Fe1 Hf4 Pt1 (space group P4/mcc), (1 0 1) surface plane, 4.2 Å thick film / PET-OMat-S (machine-learned potential) / surface energy 1.69 J/m2
Cu1 Ti1 Zr2, (110)-oriented slab, ~11 Å thick, outermost Cu replaced by Mn / r²SCAN / work function 3.75 eV
Ag2 Cu3 In1 (space group Cm), (0 1 0) surface plane, 4.6 Å thick film / r²SCAN / calculated band gap 0.00 eV
Al9 Co1 Mo1 Nb1 (space group P312), neutral Al-site vacancy (V_Al) (site 3 of 4), supercell size: 36 atoms / PBEsol+DMFT / largest lasting moment of a d shell in the paramagnet 0.422 μB / largest instantaneous moment of a d shell 1.771 μB
ScTiIr (space group P-62m), (10-10) surface, 9.4 Å film / HSE06 / calculated band gap 0.00 eV
Ag1 Cu1 S6 (space group P-1), neutral antisite Ag on the Cu sublattice (Ag_Cu), supercell size: 32 atoms / HSE06+D3(BJ) / density of states within about 0.4 eV of the Fermi level 0.236 states/eV per atom
La3Ni4Ga2 (space group C2/m), (010) surface, 6.3 Å film / r²SCAN / calculated band gap 0.00 eV
TiMnO4 (space group P21/c), N substituting for O (next to 1 Mn and 2 Ti), 1 in 24 / r²SCAN / net spin moment of the cell 1 μB / largest spin moment on one atom 2.567 μB